Computed values

1. Zr2AuCu (No. 25): HSE06 density of states within about 0.2 eV of the Fermi level 0.876 states/eV per atom, mean Fermi velocity 3.119 10⁵ m/s
2. AgTi5 (No. 187): WC density of states within about 0.2 eV of the Fermi level 1.069 states/eV per atom
3. YGaSi2 (No. 123), keeping the YGaAl2 lattice: r2SCAN density of states within about 0.2 eV of the Fermi level 0.356 states/eV per atom, Drude plasma energy (mean over directions) 7.022 eV, Drude plasma energy (in the basal plane) 7.218 eV, Drude plasma energy (along c) 6.613 eV, resistivity times mean free path, ρλ (mean over directions) 10.85 10⁻¹⁶ Ω m², resistivity times mean free path, ρλ (in the basal plane) 10.35 10⁻¹⁶ Ω m²
4. Co4AlIn2Ge (No. 47), +4.5% equibiaxial strain in (001), other strain components zero: r2SCAN density of states within about 0.2 eV of the Fermi level 0.539 states/eV per atom, spin polarisation near the Fermi level -25.43 %, largest spin moment on one atom 1.123 μB, energy relative to the unstrained cell 51.37 meV/atom, mean in-plane stress, positive in tension 11.90 GPa
5. Ga3N2P (No. 119): vdW-DF-cx density of states within about 0.2 eV of the Fermi level 0.063 states/eV per atom
6. Sc2HfIn3 (No. 123): r2SCAN+SOC density of states within about 0.2 eV of the Fermi level 0.870 states/eV per atom
7. β-Sn (No. 141), +2% equibiaxial strain in (110), other strain components zero: PBEsol+D3(BJ) density of states within about 0.2 eV of the Fermi level 0.466 states/eV per atom, mean Fermi velocity 12.78 10⁵ m/s, Drude plasma energy (mean over directions) 9.088 eV, resistivity times mean free path, ρλ (mean over directions) 8.361 10⁻¹⁶ Ω m², energy relative to the unstrained cell 8.888 meV/atom, mean in-plane stress, positive in tension 2.671 GPa
8. RbWF6 (No. 148): LDA (remark: doubtful: the cells may be in different spin or electronic states, so their differences needn't come from the stated change) density of states within about 0.2 eV of the Fermi level 1.915 states/eV per atom
9. Ca3GaO (No. 221), -0.8% biaxial strain parallel to (001): PBEsol density of states within about 0.2 eV of the Fermi level 0.730 states/eV per atom
10. La3Zn2Si (Cmmm), on the lattice of La3Zn2Ga: PBEsol density of states within about 0.2 eV of the Fermi level 0.811 states/eV per atom, Drude plasma energy (mean over directions) 2.933 eV, resistivity times mean free path, ρλ (mean over directions) 20.25 10⁻¹⁶ Ω m²
11. Co3Ni (No. 221), pressurized to 1.5 GPa: PBEsol density of states within about 0.2 eV of the Fermi level 1.082 states/eV per atom, mean Fermi velocity 2.915 10⁵ m/s, spin polarisation near the Fermi level -72.06 %, largest spin moment on one atom 1.644 μB
12. Sr2TiNbO6 (No. 87): vdW-DF2 density of states within about 0.2 eV of the Fermi level 0.229 states/eV per atom
13. Y3Ag2 (No. 65): SOGGA density of states within about 0.2 eV of the Fermi level 0.932 states/eV per atom
14. Sc3Pb2 (No. 166): HSE06 density of states within about 0.2 eV of the Fermi level 0.894 states/eV per atom
15. Ti2HfN3 (Immm), on the lattice of Ti2NbN3: MS-B86bl density of states within about 0.2 eV of the Fermi level 0.387 states/eV per atom
16. TaNbCN (P-6m2): TPSS density of states within about 0.2 eV of the Fermi level 0.521 states/eV per atom
17. FeTaF6 (No. 225): LDA density of states within about 0.2 eV of the Fermi level 0.582 states/eV per atom, spin polarisation near the Fermi level -99.98 %, largest spin moment on one atom 3.335 μB
18. Ba2AuIn3 (No. 8): HSE06 density of states within about 0.2 eV of the Fermi level 0.578 states/eV per atom
19. Nb2N (P63/mmc), on the lattice of Mo2N: HSE12s+SOC density of states within about 0.2 eV of the Fermi level 0.376 states/eV per atom
20. LaFe2SbAs (No. 63): rev-vdW-DF2 density of states within about 0.2 eV of the Fermi level 0.995 states/eV per atom, spin polarisation near the Fermi level -46.23 %, largest spin moment on one atom 1.757 μB
21. BaSrHfNbO6 (No. 216): SCAN density of states within about 0.2 eV of the Fermi level 0.238 states/eV per atom
22. MgPb2Fe2S5 (No. 160): PBEsol density of states within about 0.2 eV of the Fermi level 0.734 states/eV per atom, spin polarisation near the Fermi level -75.97 %, largest spin moment on one atom 3.346 μB
23. Zr2AgAl3 (R-3m): HISS density of states within about 0.2 eV of the Fermi level 0.558 states/eV per atom
24. Sr2MnO3 (No. 71), under uniaxial strain of -0.5% in the [010] direction: PBEsol density of states within about 0.2 eV of the Fermi level 0.185 states/eV per atom, spin polarisation near the Fermi level -22.95 %, largest spin moment on one atom 2.718 μB, energy relative to the unstrained cell 0.225 meV/atom, uniaxial stress, positive in tension -1.060 GPa
25. TaNbSi2C4 (P3m1), -3% biaxial strain in the (10-10) plane: TM (remark: doubtful) density of states within about 0.2 eV of the Fermi level 0.336 states/eV per atom
26. ScPtGa (P63/mmc), on the lattice of TiPtGa: r2SCAN+SOC density of states within about 0.2 eV of the Fermi level 0.369 states/eV per atom
27. BaAgGe3 (I4mm): r2SCAN+SOC density of states within about 0.2 eV of the Fermi level 0.232 states/eV per atom
28. HfGeN2O (No. 107), keeping the HfZrN2O lattice: vdW-DF-cx density of states within about 0.2 eV of the Fermi level 0.075 states/eV per atom
29. WCo2Cu (No. 139): PBEsol density of states within about 0.2 eV of the Fermi level 0.551 states/eV per atom, mean Fermi velocity 3.887 10⁵ m/s, shear modulus (Hill average) 118.9 GPa, Young's modulus (Hill average) 312.4 GPa, elastic constant C11 367.2 GPa, elastic constant C12 223.5 GPa
30. GaAlTe3 (No. 155): r2SCAN density of states within about 0.2 eV of the Fermi level 0.099 states/eV per atom, shear modulus (Hill average) 18.52 GPa, Young's modulus (Hill average) 49.99 GPa, elastic constant C11 88.93 GPa, elastic constant C12 47.97 GPa, elastic constant C13 31.99 GPa
31. HfTiNbC3 (No. 107): PBEsol density of states within about 0.2 eV of the Fermi level 0.264 states/eV per atom, shear modulus (Hill average) 205.4 GPa, Young's modulus (Hill average) 493.5 GPa, elastic constant C11 539.9 GPa, elastic constant C12 171.5 GPa, elastic constant C13 112.8 GPa
32. Ta5Rh (P4/mmm), -1% biaxial strain in the (001) plane: PBEsol density of states within about 0.2 eV of the Fermi level 0.796 states/eV per atom, energy relative to the unstrained cell 3.226 meV/atom, mean in-plane stress, positive in tension -3.038 GPa